Calculated properties

Sc2Cu6Ge in C2/m, 9 GPa; TASK; density of states within about 0.2 eV of the Fermi energy: 0.422 states/eV per atom